PBE run on ZrTiS6, 2D slab (remark: doubtful) finished: valence band maximum below the vacuum level = 5.73 eV
WC run on BiSbTe3, 2D slab, +1.5% biaxial strain in its plane finished: valence band maximum below the vacuum level = 5.25 eV
r²SCAN run on GaSbSeTe2, 2D slab (remark: doubtful) finished: valence band maximum below the vacuum level = 4.80 eV
HSE06@PBE run on CdGeCl6, 2D slab finished: valence band maximum below the vacuum level = 8.68 eV
PBEsol+SOC run on Sn3S2Se4, 2D slab, +0.8% biaxial strain in its plane (remark: doubtful) finished: valence band maximum below the vacuum level = 6.00 eV
LDA run on gallium selenide, 2D slab finished: valence band maximum below the vacuum level = 6.04 eV
revPBE run on InGaSe2, 2D slab (remark: doubtful) finished: valence band maximum below the vacuum level = 5.87 eV
rVV10 run on GeSb2Se2Te2, 2D slab (remark: doubtful) finished: valence band maximum below the vacuum level = 4.55 eV
r2SCAN+rVV10 run on In4Te2SeS, 2D slab, +0.75% uniaxial strain along a shortest lattice vector (remark: doubtful) finished: valence band maximum below the vacuum level = 5.60 eV
PBEsol run on Al4TeSeS2, sheet (remark: doubtful) finished: valence band maximum below the vacuum level = 5.29 eV
HSEsol run on indium(I) iodide, 2D slab finished: valence band maximum below the vacuum level = 5.10 eV
r²SCAN run on CdI2, sheet finished: valence band maximum below the vacuum level = 6.69 eV